Calculated properties

| formula | symmetry | method | result |
|---|---|---|---|
| monoclinic Cs$_2$Pu$_2$O$_7$ | C2/m | r²SCAN+U | electrons per atom (filled shells, O 2p) 4.5; band centre from the valence band top (filled shells, O 2p) -2.73 eV |
| orthorhombic CaLaIrGa | Amm2 | r2SCAN meta-GGA | permittivity at 633 nm (ε1) -0.95; permittivity at 633 nm (ε2) 20 |